DFT results

With r²SCAN, we obtain for a hydrogen substitutional on arsenic in c-BAs (defect charge -1, 1 unpaired spin, with off-site relaxation of H) a distance from H to As (the 2nd to 3rd nearest As among the neighbors of H and of its starting site) of 2.69 Å, a stretching force constant between H and As (the 2nd to 3rd nearest As among the neighbors of H and of its starting site) of 1.0 eV/Å², a distance from H to B (the 4th nearest B among the neighbors of H and of its starting site) of 2.69 Å and a stretching force constant between H and B (the 4th nearest B among the neighbors of H and of its starting site) of 0.4 eV/Å².